Calculations on Ca[B(OH)4]2·2H2O (P2/c) with r2SCAN+rVV10 yield a formation energy of -1.6 eV atom⁻¹.
Calculations on Na2Mg(SO4)2 (P-3) with r2SCAN meta-GGA yield a volume per atom of 13 A^3/atom.
With r2SCAN meta-GGA, we obtain for the (101) face of TlAgTe (Pnma) an E_surf of 0.3 J m⁻².
With r2SCAN meta-GGA, we obtain for SrSiF6 (R-3m) a magnetization M of 0.0 Bohr magnetons per atom.
With r2SCAN meta-GGA, we obtain for CrB-type LaGa (Cmcm) a highest magnetic moment on any atom of 0.03 μ_B, a magnetization of 0.02 T and an abs((N_↑ − N_↓)/(N_↑ + N_↓)) at E_F of 42 %.
With r2SCAN meta-GGA, we obtain for Ta3Si2 (P4/mbm) a modulus of rigidity of 130 GPa and a Young's modulus (Y) of 327 GPa.
With HSE06 hybrid DFT, we obtain for Cu2ZnSiTe4 (I-4) a computed energy gap of 1.3 eV. Experiment gives Cu2ZnSiTe4 (stannite, I-42m) a band gap of 1.47 eV (300 K, direct).
With the RPA on the bulk modulus (on r2SCAN's orbitals), we obtain for Al5C3N (P6_3mc) a bulk modulus in the random-phase approximation of 170 GPa.